First-principles data

r2SCAN+SOC gives rock-salt SnP (r2SCAN structure) a product of bulk resistivity and electron mean free path, ρ₀λ, for constant mean free path of 9.18 ×10⁻¹⁶ Ω m². DFT (r2SCAN) predicts that an O atom (bonded to 1 Ga and 2 Zn; 2.97 Å from the defect) at an O vacancy (charge +2; the missing O was bonded to 2 In and 1 Zn; nearest metals In at 2.6 Å, In at 2.6 Å, Zn at 2.9 Å, Ga at 3.1 Å and In at 3.5 Å) in amorphous phase of In-Ga-Zn-O with 3:1:1 cation stoichiometry (remark: such values missed their lab check; a learned potential made the glass; includes a lasting rearrangement of the glass; the sign means little, as η is near 1) has a ¹⁷O quadrupole coupling C_Q (eQV_zz/h) of -4.36 MHz and a η (EFG) of 0.93. transition-state theory with Eckart tunneling on ωB97M-V//ωB97X-D3(BJ) predicts that the gas-phase reaction SiCl(CH3)3 + Si(CH3)(OSiH3)3 → Si(CH3)4 + SiCl(OSiH3)3 (second reactant: a molecular model of a methyl; surface modeled: a low-k organosilicate) (remark: not checked against measurements; another of the model's groups binds in the highest saddle, which may lie too low) has a base-10 logarithm of the high-pressure-limit probability of reaction per collision at 100 °C of -37.9, a base-10 logarithm of the high-pressure-limit probability of reaction per collision at 200 °C of -31.3, a base-10 logarithm of the high-pressure-limit probability of reaction per collision at 300 °C of -27.0 and a base-10 logarithm of the high-pressure-limit probability of reaction per collision at 400 °C of -23.9. PBEsol ΔSCF on r2SCAN geometries gives an O atom (bonded to 3 Ti at 2.19 to 2.21 Å and 2 Zr at 2.32 to 2.39 Å; 3.0 Å from the defect's centre; 1.4 Å outside the electrode's outer plane that the polarization points away from) at C on O's site (1.4 Å outside the electrode's outer plane that the polarization points away from) in a stack of orthorhombic Hf0.5Zr0.5O2 slab between the (111) surfaces of two TiN electrodes, with a further 5.6 O atoms per square nanometre (remark: atoms' shifts narrowly missed their lab check; one small model of the interface; the oxide has a head-to-head domain wall; the shift's zero is unsure by a few tenths of an eV) a core-level O 1s binding-energy shift (relative to the mean line 3 to 5.5 Å from the metal in the orthorhombic Hf0.5Zr0.5O2 without the defect) of -0.44 eV, an initial-state part of the O 1s shift (relative to the mean line 3 to 5.5 Å from the metal in the orthorhombic Hf0.5Zr0.5O2 without the defect) of 0.17 eV and a final-state (screening) part of the O 1s shift (relative to the mean line 3 to 5.5 Å from the metal in the orthorhombic Hf0.5Zr0.5O2 without the defect) of -0.61 eV.